We ran DD-r2SCAN + one-dimensional multiphonon theory with HSE06 coupling on Bi on Hf's site in monoclinic HfO2 (space group P21/c) (net spin 1 μB at charge 0 and 0 μB at charge -1) (remark: one charge is never the lowest (negative U); the host also self-traps holes; other routes probably dominate; such values missed their lab check badly, and real capture can be far faster) and found that its hole capture cross section by direct multiphonon emission at room temperature for the defect in charge state -1 is 4.8e-22 cm².